GFN1-xTB (tight binding) run on orthorhombic TiV₃N₂ (space group Imma) (remark: doubtful: the cell and its end members may not have kept one structure) finished: energy of mixing from Ti2N and V2N in the P42/mnm structure = -273.4 meV/atom